{"compound": "Ru-Pd-Ni compound RuPdNi2", "space_group": "No. 123", "method": "DFT-HSE06", "Poisson's ratio νH in the Hill approximation": 0.326, "longitudinal sound speed in the polycrystalline material [km s⁻¹]": 5.697, "transverse wave speed cT in a polycrystalline solid [km s⁻¹]": 2.897, "θD from elastic constants [K]": 418.8}
{"compound": "inverse perovskite Sc3AlN", "method": "DFT-PBEsol", "Poisson's ratio νH in the Hill approximation": 0.189, "longitudinal sound speed in the polycrystalline material [km s⁻¹]": 8.283, "transverse wave speed cT in a polycrystalline solid [km s⁻¹]": 5.131, "θD from elastic constants [K]": 658.3}